Ga3Al3N5P in Cm, neutral missing nitrogen atom (site 4 of 5), 36 atoms per supercell / PBEsol / N(E) within ~0.4 eV of EF 0.099 states/eV per atom
hafnium aluminum nitride Hf3AlN in Cmcm / r2SCAN+rVV10 / N(E) within ~0.4 eV of EF 0.459 states/eV per atom